First-principles data

Calculations on a (100) slab of Rh4Zn3Sb (I4/mmm) (10.8 Å film) with MS0 yield a work function of 4.7 eV. Calculations on a (10-10) slab of ScTi2Zn6 (P6/mmm) (12.7 Å film) with r2SCAN yield a work function of 4.6 eV. Calculations on a (001) slab of Y2RhAl4Ge2 (I4/mmm) (9.8 Å film) with HSE06 (remark: doubtful) yield a work function of 2.5 eV. With r²SCAN+rVV10, we obtain for a (110) slab of Zr4N (Cmce) (5.6 Å film) a work function of 3.4 eV.